Computed values

At the LDA level, MnZnAsO (P4/nmm) (spins up-down-up-down) shows a largest atomic spin magnetic moment of 3.281 Bohr magnetons and an E − E(FM start) of -68.44 meV per Mn atom.
According to optB88-vdW, Mn2CaCs2Te4 (C2/m) has a largest atomic spin magnetic moment of 4.213 Bohr magnetons.